YMgB4 [P6/mmm], 2 + 2 superlattice by PBEsol => resistivity at 300 K 23.4 μΩ cm
hexagonal AuP2Zr6 [P-62m] by PBEsol => resistivity at 300 K 56.1 μΩ cm
Si3C [Pmn21], -1% biaxial strain in the (100) plane by PBEsol (remark: doubtful) => resistivity at 300 K 99.7 μΩ cm
orthorhombic Mo3RhTi4 [Pmmm] by r²SCAN => resistivity at 300 K 30.3 μΩ cm
tetragonal AgZn3 [I4/mmm] by PBEsol => resistivity at 300 K 7.1 μΩ cm
tetragonal CuInMgTi [P4mm] by r²SCAN => resistivity at 300 K 42.2 μΩ cm
trigonal CNP2V4 [P-3m1] by r²SCAN => resistivity at 300 K 39.8 μΩ cm
cubic CuMgPdY [F-43m] by r²SCAN => resistivity at 300 K 23.6 μΩ cm
cubic Li3Zn [Fm-3m] by r²SCAN (remark: doubtful: two programs disagree under PBEsol) => resistivity at 300 K 20.4 μΩ cm
hexagonal AgLuSn [P63mc], in the unit cell of ScAgSn by r²SCAN => resistivity at 300 K 21.3 μΩ cm
tetragonal Cd2GeLaSn [I4mm] by r²SCAN => resistivity at 300 K 37.6 μΩ cm
trigonal CTi2 [P-31m] by PBEsol (remark: doubtful) => resistivity at 300 K 159.0 μΩ cm